At the HSE06 level, polar orthorhombic (Pca21) ZrO2 with Mg on 3.12% of the cation sites, compensating vacancies on 1.56% of the O sites and uncompensated vacancies on 1.56% of the O sites (stress-free, one quasi-random Zr31MgO62 cell) (remark: not checked against measurements) shows a computed bandgap energy (counting any defect levels) of 2.44 eV.

According to harmonic transition-state theory on optB88-vdW//rev-vdW-DF2, Si3H8(ads) → SiH3SiHSiH3(ads) + H(ads) on Ni-terminated δ-Ni2Si(100) (axes b < a < c), Si-precovered at 13.4 nm⁻² (in-plane cell area 1.05 nm²) (remark: the same calculation in rev-vdW-DF2 missed its lab check on clean surfaces' barriers) has a log10 of the forward rate constant in s⁻¹ at 200 °C of 6.9, a log10 of the forward rate constant in s⁻¹ at 300 °C of 7.9, a log10 of the forward rate constant in s⁻¹ at 400 °C of 8.5 and a log10 of the reaction probability per gas-surface collision at 300 °C of -2.7.

At the r2SCAN+rVV10 level, a slab model of the tetragonal HfO2 (101) surface (P42/nmc, free-standing, 6 cation layers) (indexed on a 3.6 × 3.6 × 5.2 Å cell, with 2 H2O taken up on each face, doped with 2 N for O and 1 O vacancy per 45 Å² cell, dopants in the middle layers) (remark: not checked against measurements) shows a mean count of cations coordinating N of 4, a mean N–ligand bond length of 2.120 Å, an average q_Bader(N) of -1.69 e, a shortest distance from O vacancy to N of 3.37 Å, a minimum N–N separation of 3.58 Å and a mean Δ(bond vector) far from dopants of 0.14 Å.

According to RPBE on r2SCAN geometries, Na diffusion by exchange with a vacancy in cubic tantalum(IV) carbide (Fm-3m) (at a Ta lattice site with a paired Ta vacancy, rich limits bounded by the pure elements or by spontaneously forming vacancies, no competing compounds included) (remark: the same calculation in r2SCAN missed its lab check; diffusion in real samples may be far faster) has an activation energy for diffusion including vacancy formation in the tantalum-rich limit of 7.80 eV and an activation energy for diffusion including vacancy formation in the carbon-rich limit of 7.39 eV.

At the r2SCAN level, diffusion of Ag through the fcc Ir lattice (remark: this method missed its lab check) shows an E(substitutional Ag) − E(most stable Ag state there) of 0.00 eV and a relative energy of the substitutional Ag–vacancy pair on Ir sites, referenced to the most stable Ag state there of 1.46 eV.

According to binary-encounter-Bethe (BEB) theory on G0W0 levels//ωB97X-D3(BJ), gaseous CoOCl2 (name: dichlorooxocobalt) (remark: not checked against measurements) has an electron-impact TICS at 100 eV of 10.7 Å², an electron-impact TICS at 200 eV of 9.10 Å², an electron-impact TICS at 500 eV of 5.74 Å² and an electron-impact TICS at 1000 eV of 3.60 Å².

At the optB88-vdW//rev-vdW-DF2 level, the reaction Mo((CH3)3CN)2(N(CH3)2)2* → Mo((CH3)3CN)(N(CH3)2)2* + (CH3)3CN* on Mo(321) precovered with 5.4 Si per nm² (1.67 nm² cell) (remark: the same calculation in rev-vdW-DF2 missed its lab check on clean surfaces' barriers) shows a reaction barrier measured from the adsorbed reactant of 0.78 eV and an Ea,app (from the gas-phase reactant) of -2.15 eV.

According to optB88-vdW//rev-vdW-DF2, adsorbed MoBr4 on Si-terminated Mo3Si(110) carrying 7.4 pre-adsorbed Cl per nm² (in-plane cell area 1.35 nm²) (remark: the same calculation in rev-vdW-DF2 missed its lab check on clean surfaces; the layer rearranges into a higher form than its reference, and a lower one may exist) has an E_ads (negative if bound) of -1.03 eV.